With r2SCAN, we obtain for orthorhombic CsSc6Te8 [Pmma] a surface energy of the lowest termination of the easiest face of 0.16 J/m² and a work function of the lowest termination of the easiest face of 1.21 eV. Calculations on monoclinic CsCuSnO3 [C2/c] with r2SCAN+rVV10 yield a net moment of 0.00 μB per atom.